With DFT-HSE06, we obtain for Pb2FeAsO6 (Fm-3m) (remark: not the ground state; doubtful: it includes the strain energy of another functional's geometry) an E_f of -1.3 eV per atom. With SevenNet-0 (machine-learned potential), we obtain for MgCd2HgTe4 (P3m1) (P3m1 order with 10% unlike pairs) an E_f of -0.5 eV per atom. Calculations on Mo8Ni (I4/mmm) with DFT-r2SCAN yield an E_f of 0.1 eV per atom. With MACE-MPA-0 (machine-learned potential), we obtain for Zn4STe3 (R3m) an E_f of -0.5 eV per atom.